Computed values

Q: What does r2SCAN+rVV10 give for the reaction Al-O + H2 → Al-H + H-O of one molecule with one Al-O bond in non-crystalline Al2SiO5 (product, from one representative scissile bond (1.74 Å) with the attacked Al centre bound to 4 O and the leaving-group O bound to 3 Al at 100° and 129° to the scissile bond) (remark: a learned potential made the glass; other bonds change too; the attacked bond doesn't fully break)?
A: The interatomic distance from the attacked Al center to the leaving-group O is 1.98 angstrom, the distance between the attacked Al and the attacking H of the molecule is 1.61 angstrom, the H–H separation between the attacking and transferring atoms of the molecule is 3.15 angstrom and the leaving O–transferred H separation is 0.98 angstrom.

Task: estimate the HSE06 (partly with r2SCAN force constants) + T-matrix and Boltzmann transport result for a substitutional vanadium impurity at the Al site in corundum (Al2O3) (charge state +2, free-carrier scattering neglected, defect concentration 1 × 10²⁰ cm⁻³, directionally averaged) (remark: the same calculation in r2SCAN missed its lab check on dopants that give free carriers; the defect's scattering is probably a little low).
Answer: suppression of the phonon thermal conductivity at room temperature 18 % and 1/κ_defective − 1/κ_pristine at room temperature 5.7 m K/kW

Task: estimate the hybrid DFT (HSE06) result for Ga at a substitutional site (Ga_C) in C [Fd-3m] (charge +1, spin 1, about C3v symmetry, nucleus: C with 3 C at 1.51 Å and 1 Ga at 1.76 Å, 2.95 Å from the atom with the most spin) (remark: probably depends on the cell's size).
Answer: ¹³C isotropic hyperfine parameter a_iso -4.20 MHz, b(¹³C) (where A∥ = a + 2b) -0.65 MHz, integrated spin magnetization in the atom's Voronoi volume 0.008 electrons, integrated s spin density inside the atomic PAW sphere -0.001 electrons and PAW-sphere p spin population of the atom 0.006 electrons

Task: estimate the HSE06 ΔSCF result for an O atom (bonded to 1 Al at 1.81 Å and 2 Ga at 1.89 to 1.95 Å; 0.5 Å into the amorphous Al2O3 from the interface) in a stack of Al2O3 on gallium-terminated (001) GaSb (remark: atoms' shifts narrowly missed their lab check; one small model of the interface).
Answer: O 1s core-electron binding energy shift (ΔCEBE), with the a-Al2O3 interior average set to zero -0.79 eV